Formula & Theory & Result \\
\hline
Au grown on +2%-strained Pd(100) at 300 K and a deposition rate of 0.01 ML/s & GGA-PBE & on-terrace diffusion activation energy E_a 0.633 eV; step-down barrier E_down 0.529 eV \\
Pd-on-Pd(100) growth (strain +2%, substrate temperature 510 K, deposition rate 0.3 ML/s) & VASP (PBE) & on-terrace diffusion activation energy E_a 0.761 eV; log10(island count per cm2) 12.30; relative exposed seed area (1 ML deposited) 19.0 %; fraction exchanged into the seed 0.0 % \\